Compound & Space group & System & Theory & Remark & Result \\
\hline
Mg$_{3}$In$_{2}$Ge$_{3}$ & Immm, orthorhombic & on the lattice of Mg3In2Sn3 & rSCAN & doubtful: a control may not isolate what it is meant to, or may not be quite as described & average DOS within approximately ±0.2 eV of the Fermi level 0.471 states/eV per atom \\
CrV$_{2}$MoN$_{4}$ & P$\bar{3}$m1, trigonal & +2% biaxial strain in the (0001) plane & r2SCAN & - & average DOS within approximately ±0.2 eV of the Fermi level 0.377 states/eV per atom; strain-induced change in total energy 15.48 meV/atom; average in-plane normal stress (+ tensile, − compressive) 13.83 GPa \\
YNi$_{2}$Ga & P6$_{3}$/mmc, hexagonal & - & HSE06 & - & average DOS within approximately ±0.2 eV of the Fermi level 0.407 states/eV per atom \\
LaAgS & P4/nmm & - & r2SCAN+D3(BJ) & - & average DOS within approximately ±0.2 eV of the Fermi level 0.158 states/eV per atom \\
Zr$_{3}$NbCN$_{2}$ & Imm2, orthorhombic & - & MS-B86bl & - & average DOS within approximately ±0.2 eV of the Fermi level 0.443 states/eV per atom \\
Mn$_{4}$CoPtNi$_{4}$ & P4/m, tetragonal & +2% biaxial strain in the (001) plane & HSE06 & not the ground state & average DOS within approximately ±0.2 eV of the Fermi level 0.314 states/eV per atom; degree of spin polarisation around E$_{F}$ -27.47 %; maximum site-projected spin moment 3.937 Bohr magnetons \\
Ta$_{9}$Ir & C2/m, monoclinic & -2% uniaxial strain along [010] & r2SCAN & - & average DOS within approximately ±0.2 eV of the Fermi level 0.870 states/eV per atom; strain-induced change in total energy 4.108 meV/atom; uniaxial tensile stress (negative in compression) -3.548 GPa \\
Y3RuTl3Ge2 & P-62m & - & optB88-vdW & - & average DOS within approximately ±0.2 eV of the Fermi level 0.380 states/eV per atom \\
Ti2SiGe & C2/m & +1% biaxial strain in the (100) plane & PBEsol & - & average DOS within approximately ±0.2 eV of the Fermi level 0.537 states/eV per atom; strain-induced change in total energy 1.259 meV/atom; average in-plane normal stress (+ tensile, − compressive) 1.402 GPa \\
BiZnSbO & P4/nmm & - & WC & - & average DOS within approximately ±0.2 eV of the Fermi level 0.209 states/eV per atom \\
ZrMnGe & I4/mmm, tetragonal & - & BEEF-vdW & - & average DOS within approximately ±0.2 eV of the Fermi level 0.899 states/eV per atom; degree of spin polarisation around E$_{F}$ -30.63 %; maximum site-projected spin moment 2.669 Bohr magnetons \\
FeCo4Pt & P6/mmm & +3% shear strain between [0001] and [11-20] & HSE06 & - & average DOS within approximately ±0.2 eV of the Fermi level 0.312 states/eV per atom; degree of spin polarisation around E$_{F}$ -31.40 %; maximum site-projected spin moment 3.336 Bohr magnetons \\
ScAs & Pm$\bar{3}$m, cubic & on the lattice of ScSb & mBEEF & - & average DOS within approximately ±0.2 eV of the Fermi level 0.567 states/eV per atom \\
Nb$_{3}$MnFe$_{2}$ & P4/mmm, tetragonal & - & rSCAN & - & average DOS within approximately ±0.2 eV of the Fermi level 0.638 states/eV per atom; degree of spin polarisation around E$_{F}$ 37.42 %; maximum site-projected spin moment 1.817 Bohr magnetons \\
Ca$_{2}$NiGa$_{3}$Al$_{4}$ & P$\bar{4}$m2, tetragonal & - & vdW-DF3-opt1 & - & average DOS within approximately ±0.2 eV of the Fermi level 0.359 states/eV per atom \\
In2Ga3N2Sb3 & R3m & - & PBEsol & - & average DOS within approximately ±0.2 eV of the Fermi level 0.238 states/eV per atom \\
HfCuIn & P$\bar{6}$2m, hexagonal & +0.5% biaxial strain in the (0001) plane & BLYP & - & average DOS within approximately ±0.2 eV of the Fermi level 0.441 states/eV per atom; strain-induced change in total energy 0.468 meV/atom; average in-plane normal stress (+ tensile, − compressive) 0.596 GPa \\
Nb$_{2}$V$_{3}$Mo & R$\bar{3}$m, rhombohedral & -3% biaxial strain in the (0001) plane & HSE06 & doubtful: the average over energy may be far from the value at the Fermi level itself, and can even change the other way & average DOS within approximately ±0.2 eV of the Fermi level 0.398 states/eV per atom \\
hcp Al & P63/mmc & +1.6% uniaxial strain along [0001], other dimensions held & LDA & - & average DOS within approximately ±0.2 eV of the Fermi level 0.423 states/eV per atom; average band velocity magnitude at E$_{F}$ 14.74 10⁵ m/s \\
Mo$_{3}$Ru$_{3}$AgAl & Pmm2, orthorhombic & +4.5% shear strain between [010] and [001] & WC & - & average DOS within approximately ±0.2 eV of the Fermi level 0.951 states/eV per atom \\
Co$_{2}$HfSi$_{2}$ & I4/mmm, tetragonal & - & vdW-DF & - & average DOS within approximately ±0.2 eV of the Fermi level 0.516 states/eV per atom \\
Ni$_{2}$In$_{3}$Bi & Fmm2, orthorhombic & on the lattice of Ag2In3Bi & r2SCAN & doubtful: this method may have relaxed the cell to another structure than the given one & average DOS within approximately ±0.2 eV of the Fermi level 0.579 states/eV per atom \\
Ni4Cu3 & I4/mmm & on the lattice of Zn4Cu3 & PBEsol & - & average DOS within approximately ±0.2 eV of the Fermi level 1.219 states/eV per atom; degree of spin polarisation around E$_{F}$ -64.58 %; maximum site-projected spin moment 0.514 Bohr magnetons \\
Zr$_{2}$Cr$_{2}$CN$_{3}$ & Imm2, orthorhombic & - & r2SCAN-L & - & average DOS within approximately ±0.2 eV of the Fermi level 0.431 states/eV per atom; degree of spin polarisation around E$_{F}$ 10.12 %; maximum site-projected spin moment 0.912 Bohr magnetons \\